We ran PBEsol on orthorhombic CGeSi₄ (space group Imm2) and found that its cell volume per atom is 16.7 Å³/atom.